Computed values

At the DD-RSH-CAM level, Na on Ge's site in cristobalite-like GeSe2 (I-42d) (remark: this charge state isn't settled) shows a r$_{min}$(Na–Se), charge state q = +3 of 2.89 Å, a magnitude of the Na displacement from its lattice site for defect charge +3 of 1.77 Å, a r$_{min}$(Na–Se), charge state q = +1 of 2.70 Å, a magnitude of the Na displacement from its lattice site for defect charge +1 of 1.91 Å, a r$_{min}$(Na–Se), charge state q = 0 of 2.70 Å and a magnitude of the Na displacement from its lattice site for defect charge 0 of 1.94 Å.